1. C24H16Mo3N4O9 (C2, #5): r2SCAN+rVV10 conduction-band density-of-states effective mass 11 m₀, conduction band effective density of states Nc at 300 K 9.2e+20 cm^-3, energy of the next conduction band above the lowest one 0.02 eV, hole mass 5.0 m₀, hole DOS mass mdh 5.6 m₀, effective density of states in the valence band at 300 K 3.4e+20 cm^-3
2. MoCoF6 (R-3, #148): r2SCAN+U conduction-band density-of-states effective mass 4.2 m₀, conduction band effective density of states Nc at 300 K 2.2e+20 cm^-3, energy offset of the next same-spin conduction band 1.85 eV, energy of the opposite-spin conduction band minimum above the CBM 1.26 eV, hole mass 4.5 m₀, hole DOS mass mdh 4.8 m₀
3. Cs2Sn2O3 (I213): r2SCAN+rVV10 conduction-band density-of-states effective mass 1.8 m₀, conduction band effective density of states Nc at 300 K 6e+19 cm^-3, energy of the next conduction band above the lowest one 0.00 eV, hole mass 0.37 m₀, hole DOS mass mdh 0.35 m₀, effective density of states in the valence band at 300 K 5.2e+18 cm^-3
4. Mn3CoMgO8 (R-3m, #166): r2SCAN+U conduction-band density-of-states effective mass 2.8 m₀, conduction band effective density of states Nc at 300 K 1.2e+20 cm^-3, energy offset of the next same-spin conduction band 0.05 eV, energy of the opposite-spin conduction band minimum above the CBM 0.48 eV, hole mass 3.9 m₀, hole DOS mass mdh 7.4 m₀
5. CoAl2O4 (P3m1): r2SCAN+U conduction-band density-of-states effective mass 12 m₀, conduction band effective density of states Nc at 300 K 9.9e+20 cm^-3, energy offset of the next same-spin conduction band 0.13 eV, energy of the opposite-spin conduction band minimum above the CBM 0.07 eV, hole mass 9.4 m₀, hole DOS mass mdh 6.7 m₀
6. CdPb2Cs3Cl9 (P-3m1, #164): r2SCAN+rVV10 conduction-band density-of-states effective mass 0.40 m₀, conduction band effective density of states Nc at 300 K 6.4e+18 cm^-3, energy of the next conduction band above the lowest one 0.95 eV, hole mass 0.72 m₀, hole DOS mass mdh 2.8 m₀, effective density of states in the valence band at 300 K 1.2e+20 cm^-3
7. CaGeO3 (R-3): r²SCAN conduction-band density-of-states effective mass 0.43 m₀, conduction band effective density of states Nc at 300 K 7.1e+18 cm^-3, energy of the next conduction band above the lowest one 2.45 eV, hole mass 3.5 m₀, hole DOS mass mdh 16 m₀, effective density of states in the valence band at 300 K 1.6e+21 cm^-3
8. TbDyP2O8 (I-4m2, #119): r²SCAN conduction-band density-of-states effective mass 4.0 m₀, conduction band effective density of states Nc at 300 K 2e+20 cm^-3, energy of the next conduction band above the lowest one 0.06 eV, hole mass 3.1 m₀, hole DOS mass mdh 4.3 m₀, effective density of states in the valence band at 300 K 2.2e+20 cm^-3
9. Pu3HgTl4O12 (Im-3m, #229): r²SCAN conduction-band density-of-states effective mass 0.77 m₀, conduction band effective density of states Nc at 300 K 1.7e+19 cm^-3, energy offset of the next same-spin conduction band 0.33 eV, energy of the opposite-spin conduction band minimum above the CBM 1.09 eV, hole mass 1.5 m₀, hole DOS mass mdh 1.4 m₀
10. CrUO4 (Pbcn): r2SCAN+U conduction-band density-of-states effective mass 8.1 m₀, conduction band effective density of states Nc at 300 K 5.8e+20 cm^-3, energy offset of the next same-spin conduction band 0.00 eV, energy of the opposite-spin conduction band minimum above the CBM 0.46 eV, hole mass 7.0 m₀, hole DOS mass mdh 11 m₀
11. U2CdBa3S9 (P-3m1, #164): r2SCAN+rVV10 conduction-band density-of-states effective mass 3.0 m₀, conduction band effective density of states Nc at 300 K 1.3e+20 cm^-3, energy offset of the next same-spin conduction band 0.21 eV, hole DOS mass mdh 29 m₀, effective density of states in the valence band at 300 K 3.9e+21 cm^-3, E(VB) − E(VB−1) in the spin channel of the valence-band maximum 0.17 eV
12. Co2Fe3SbP6O24 (P1, #1): r2SCAN+U conduction-band density-of-states effective mass 19 m₀, conduction band effective density of states Nc at 300 K 2.1e+21 cm^-3, energy offset of the next same-spin conduction band 0.00 eV, energy of the opposite-spin conduction band minimum above the CBM 0.11 eV, hole mass 10 m₀, hole DOS mass mdh 5.7 m₀
13. IrCs2O2F4 (C2/m, #12): r²SCAN conduction-band density-of-states effective mass 24 m₀, conduction band effective density of states Nc at 300 K 3e+21 cm^-3, energy offset of the next same-spin conduction band 0.27 eV, hole DOS mass mdh 20 m₀, effective density of states in the valence band at 300 K 2.3e+21 cm^-3, E(VB) − E(VB−1) in the spin channel of the valence-band maximum 1.06 eV
14. TaAmBa2O6 (R-3, #148): r²SCAN conduction-band density-of-states effective mass 3.6 m₀, conduction band effective density of states Nc at 300 K 1.7e+20 cm^-3, energy offset of the next same-spin conduction band 1.60 eV, energy of the opposite-spin conduction band minimum above the CBM 1.44 eV, hole mass 3.7 m₀, hole DOS mass mdh 6.7 m₀
15. Mg2H3F (Cmcm): r²SCAN conduction-band density-of-states effective mass 1.2 m₀, conduction band effective density of states Nc at 300 K 3.4e+19 cm^-3, energy of the next conduction band above the lowest one 0.00 eV, hole mass 1.5 m₀, hole DOS mass mdh 2.4 m₀, effective density of states in the valence band at 300 K 9.5e+19 cm^-3
16. C9H10N4O2S (P-1, #2): r2SCAN+rVV10 conduction-band density-of-states effective mass 6.8 m₀, conduction band effective density of states Nc at 300 K 4.5e+20 cm^-3, energy of the next conduction band above the lowest one 0.18 eV, hole mass 3.7 m₀, hole DOS mass mdh 5.5 m₀, effective density of states in the valence band at 300 K 3.2e+20 cm^-3
17. GaCu2Ac3O9 (P-3m1, #164): r²SCAN conduction-band density-of-states effective mass 1.4 m₀, conduction band effective density of states Nc at 300 K 4e+19 cm^-3, energy offset of the next same-spin conduction band 0.86 eV, hole mass 0.96 m₀, hole DOS mass mdh 1.6 m₀, effective density of states in the valence band at 300 K 5.2e+19 cm^-3
18. RbC3O3 (C2/m, #12): r²SCAN conduction-band density-of-states effective mass 2.2 m₀, conduction band effective density of states Nc at 300 K 8.1e+19 cm^-3, energy of the next conduction band above the lowest one 0.37 eV, hole mass 6.4 m₀, hole DOS mass mdh 14 m₀, effective density of states in the valence band at 300 K 1.3e+21 cm^-3
19. IrGaSr2O6 (P2_1/c, #14): r²SCAN conduction-band density-of-states effective mass 2.4 m₀, conduction band effective density of states Nc at 300 K 9.2e+19 cm^-3, energy offset of the next same-spin conduction band 0.01 eV, hole mass 5.2 m₀, hole DOS mass mdh 5.7 m₀, effective density of states in the valence band at 300 K 3.4e+20 cm^-3
20. K3H2Br (P-3m1, #164): r2SCAN+rVV10 conduction-band density-of-states effective mass 0.71 m₀, conduction band effective density of states Nc at 300 K 1.5e+19 cm^-3, energy of the next conduction band above the lowest one 1.19 eV, hole mass 12 m₀, hole DOS mass mdh 28 m₀, effective density of states in the valence band at 300 K 3.8e+21 cm^-3
21. CrLiRbO4 (P6_3, #173): r²SCAN conduction-band density-of-states effective mass 14 m₀, conduction band effective density of states Nc at 300 K 1.3e+21 cm^-3, energy of the next conduction band above the lowest one 0.00 eV, hole mass 6.8 m₀, hole DOS mass mdh 12 m₀, effective density of states in the valence band at 300 K 1e+21 cm^-3
22. Ta3SbP6O24 (R3, #146): r²SCAN conduction-band density-of-states effective mass 4.9 m₀, conduction band effective density of states Nc at 300 K 2.7e+20 cm^-3, energy of the next conduction band above the lowest one 0.00 eV, hole mass 12 m₀, hole DOS mass mdh 12 m₀, effective density of states in the valence band at 300 K 9.9e+20 cm^-3
23. NpCoSr2O6 (P2_1/c, #14): r2SCAN+U conduction-band density-of-states effective mass 6.9 m₀, conduction band effective density of states Nc at 300 K 4.5e+20 cm^-3, energy offset of the next same-spin conduction band 0.00 eV, energy of the opposite-spin conduction band minimum above the CBM 0.05 eV, hole mass 8.8 m₀, hole DOS mass mdh 8.5 m₀
24. C10H16Cl2N4O8 (P-1, #2): r2SCAN+rVV10 conduction-band density-of-states effective mass 16 m₀, conduction band effective density of states Nc at 300 K 1.5e+21 cm^-3, energy of the next conduction band above the lowest one 0.00 eV, hole mass 8.0 m₀, hole DOS mass mdh 7.3 m₀, effective density of states in the valence band at 300 K 5e+20 cm^-3